Calculated properties

crystal & theory & a-axis length [Å] & lab value \\
\hline
A15 Nb3Ir & vdW-DF2 & 5.274 & a = 5.135 Å (A15) \\